DFT-PBEsol predicts that La4PdZn in P4/mcc, no. 124 has a heat of formation of -0.31 eV per atom.